DFT results

Task: estimate the DFT-r2SCAN result for ZnMgO2 (Pmmn, orthorhombic) ((100)-plane biaxial strain: +3%).
Answer: average lattice thermal conductivity at 300 K 8.256 W/(m·K) and κl,avg (300 K, no isotope scattering) 8.347 W/(m·K)